Computed values

HgCaRb$_2$F$_6$ (space group P2$_1$/m) by DFT (r2SCAN) -> energy of the self-trapped electron level below the conduction band edge 2.50 eV, self-trapping energy of the electron polaron 0.84 eV, energy gain from electron self-localization on a metal or metalloid atom 0.84 eV